YPdZnGe2 [#119], Cu_Pd center, sublattice concentration 1/5 by HSE -> energy of substitution 1.31 eV
orthorhombic perovskite potassium metaniobate, Ga_Nb center, sublattice concentration 1/6 by HSE (remark: doubtful: it includes the strain energy of another functional's geometry) -> energy of substitution 9.00 eV
Zr5Sn3P [#193], Sb_Sn center, sublattice concentration 1/12 by r²SCAN -> energy of substitution -0.50 eV
chalcopyrite cadmium silicon diarsenide [#122], Bi_Cd center, sublattice concentration 1/8 by SevenNet-0 (machine-learned potential) -> energy of substitution 0.57 eV
wolframite-type gallium orthotantalate, Na_Ta center, sublattice concentration 1/8 by AM05 (remark: doubtful: it includes the strain energy of another functional's geometry) -> energy of substitution 12.88 eV
Sc2AlN3 [#59], Ga_Sc center (site 2 of 2), sublattice concentration 1/16 by GGA-PBEsol -> energy of substitution 3.89 eV
FeAl3Si2 [#60], Zn_Al center (10-fold site), sublattice concentration 1/12 by rMS-RPBEl -> energy of substitution 0.35 eV
Sn2GeSi9 [#25], P_Si center (site 4 of 9), sublattice concentration 1/36 by GGA-PBEsol (remark: doubtful) -> energy of substitution 0.05 eV